| compound | symmetry | case | functional | result |
|---|---|---|---|---|
| hexagonal Nb3Zr3SiAs2 | No. 189 | - | SevenNet-0 (machine-learned potential) | lowest zone-center optical phonon frequency (negative if imaginary) 97.64 cm^-1 |
| trigonal PtZrSSe3 | No. 156 | (0001)-plane biaxial strain: +1.5% | r2SCAN+rVV10 | calculated band gap 0.29 eV |
| rhombohedral ordered ZrS1.75Te0.25 | No. 160 | lattice parameters set to Sn4S7Te values | PET-OMat-S (machine-learned potential) | lowest zone-center optical phonon frequency (negative if imaginary) 55.14 cm^-1 |
| tetragonal Ca2BaPSb | No. 99 | - | PBEsol | static dielectric constant ε0 14.2 |
| tetragonal Al2InPAs2 | No. 119 | - | PET-MAD-S 1.6 (machine-learned potential) | B0 67 GPa |
| orthorhombic Al4CdSr | No. 65 | - | SevenNet-l3i5 (machine-learned potential) | cell volume per atom 22.9 A^3/atom |
| tetragonal Bi2Mg4O | No. 139 | - | r²SCAN | cell volume per atom 20.3 A^3/atom |
| Ag2AuCu | P4/mmm | - | EAM (force field) | B0 133 GPa |